Calculations on tetragonal Mn8Co (#139) with r2SCAN (remark: not the ground state; doubtful) yield an elastic constant C33 of 406.2 GPa, an elastic constant C44 of 190.8 GPa, a Poisson's ratio (Hill average) of 0.314, a longitudinal speed of sound in a polycrystal of 7.380 km/s, a transverse speed of sound in a polycrystal of 3.839 km/s and an elastic Debye temperature of 586.4 K.

With HSE06, we obtain for Cd(Al) (next to 6 Al, 6 Cu and 2 Ni) in orthorhombic Ir2NiCu2Al5 (#38) (1 in 20) a density of states within about 0.4 eV of the Fermi level of 0.196 states/eV per atom.